We ran DFT (r2SCAN) on Fe3Ti3N [Fd-3m, #227] and found that its mean Bader charge on titanium atoms is 1.38 e, its mean Bader charge on iron atoms is -0.75 e and its mean Bader charge on nitrogen atoms is -1.89 e.

We ran DFT (r2SCAN) on arsenopyrite-type FeAsSe and found that its mean Bader charge on iron atoms is 0.43 e, its mean Bader charge on arsenic atoms is -0.03 e and its mean Bader charge on selenium atoms is -0.40 e.